With vdW-DF-C09, we obtain for Sn2SSe (Pmn21) (-1% uniaxial strain along [001]) a directionally averaged hole effective mass (harmonic mean) of 0.245 m_0.
With optB88-vdW, we obtain for pre-perovskite TiPbO3 (I4/m) (+1% axial strain in the [110] direction) (remark: doubtful) a directionally averaged hole effective mass (harmonic mean) of 1.387 m_0.
Calculations on GeSiO4 (I-4m2) with mBJ yield a directionally averaged hole effective mass (harmonic mean) of 2.829 m_0.
With PBEsol+D3, we obtain for Pb2CsBr5 (I4/mcm) a directionally averaged hole effective mass (harmonic mean) of 1.248 m_0.
With GLLB-SC, we obtain for ZrSiC2 (P63mc) a directionally averaged hole effective mass (harmonic mean) of 0.376 m_0.
Calculations on α-Ga4GeO8 (C2/m) (-2% biaxial strain in the (010) plane) with DFT-PBEsol yield a directionally averaged hole effective mass (harmonic mean) of 3.266 m_0, an elastic strain energy of 8.467 meV per atom and a half-trace of the in-plane stress tensor (compression negative) of -6.001 GPa.
Calculations on YSc2InN4 (P2/m) (-1% uniaxial strain along [001]) with DFT-PBE yield a directionally averaged hole effective mass (harmonic mean) of 0.412 m_0, an elastic strain energy of 1.282 meV per atom and a uniaxial stress (+ tensile, − compressive) of -3.020 GPa.
Calculations on Si2CO6 (C222) with AM05 (remark: doubtful) yield a directionally averaged hole effective mass (harmonic mean) of 2.268 m_0.
Calculations on Zn2CdTe3 (P3m1) (+2% axial strain in the [1-100] direction) with PBEsol+D3 yield a directionally averaged hole effective mass (harmonic mean) of 0.151 m_0.
Calculations on Zn3MgO4 (P3m1) ((0001) plane strained biaxially by -1.5%) with PBE+D4 yield a directionally averaged hole effective mass (harmonic mean) of 0.785 m_0.
Calculations on Cd5S3Se2 (R3m) (+3% biaxial strain in (0001), no Poisson relaxation) with DFT-PBEsol yield a directionally averaged hole effective mass (harmonic mean) of 0.213 m_0, an elastic strain energy of 16.59 meV per atom and a half-trace of the in-plane stress tensor (compression negative) of 3.453 GPa.
With r²SCAN+D3(BJ), we obtain for a free-standing 2D crystal of Bi2Te3 (remark: doubtful) a directionally averaged hole effective mass (harmonic mean) of 0.556 m_0.